DFT results

## Al₃Rh₅ in Cmmm, No. 65, -0.5% equibiaxial strain in (001)
SCAN+rVV10 results
N(E) within ~0.2 eV of E_F: 0.511 states/eV per atom

## Pd4AgGa in Cmmm
GAM results
N(E) within ~0.2 eV of E_F: 0.363 states/eV per atom

## CCr in Fm-3m, No. 225
WC results
N(E) within ~0.2 eV of E_F: 1.095 states/eV per atom
average band velocity magnitude at E_F: 2.810 10⁵ m/s
electron spin polarization in an energy window around E_F: 37.06 %
largest local spin magnetic moment μ_spin: 0.653 Bohr magnetons

## ordered Ga₀.₂₅In₀.₅Al₀.₂₅N in P4/mmm, No. 123, at the lattice parameters of ScIn₂AlN₄
DFT-HSE06 results
N(E) within ~0.2 eV of E_F: 0.026 states/eV per atom

## FeMnNi₄Pt₂ in Pmm2, No. 25, +1.6% biaxial strain in (001), no Poisson relaxation
BEEF-vdW results
N(E) within ~0.2 eV of E_F: 0.721 states/eV per atom
electron spin polarization in an energy window around E_F: -38.70 %
largest local spin magnetic moment μ_spin: 3.515 Bohr magnetons

## Mn₄Ti₅W in P4/mmm, No. 123, pressure: 16 GPa
DFT-HSE06 results
N(E) within ~0.2 eV of E_F: 0.622 states/eV per atom

## HfV₅ in P2/m, No. 10, at the lattice parameters of TiV₅
HSE12s results
remark: doubtful: it relaxed to a cell whose proportions differ from the given one's by over 8%
N(E) within ~0.2 eV of E_F: 1.195 states/eV per atom

## TaZn₇ in Fm-3m, No. 225, +1.5% uniaxial strain parallel to [111]
DFT-r2SCAN results
N(E) within ~0.2 eV of E_F: 0.253 states/eV per atom
uniaxial normal stress (compression negative): 2.232 GPa

## CoPtNi2Si4 in Pmm2
OFR2 results
remark: doubtful: the average over energy may be far from the value at the Fermi level itself, and can even change the other way
N(E) within ~0.2 eV of E_F: 0.214 states/eV per atom

## Rh in Fm-3m, No. 225
TM results
N(E) within ~0.2 eV of E_F: 1.317 states/eV per atom
average band velocity magnitude at E_F: 6.058 10⁵ m/s

## MnCo2Si in Fm-3m, on the lattice of MnRh2Si
OFR2 results
N(E) within ~0.2 eV of E_F: 0.409 states/eV per atom
average band velocity magnitude at E_F: 4.238 10⁵ m/s
electron spin polarization in an energy window around E_F: 81.96 %
largest local spin magnetic moment μ_spin: 3.261 Bohr magnetons
observed: unstrained MnCo2Si (L21, Fm-3m): ordered moment = 3.6 μB (for Mn)

## Hf₃Nb₃Pt₂ in Pmm2, No. 25, -4.5% uniaxial strain parallel to [010]
r²SCAN+SOC results
N(E) within ~0.2 eV of E_F: 0.571 states/eV per atom
strain energy per atom: 38.77 meV atom⁻¹
uniaxial normal stress (compression negative): -15.57 GPa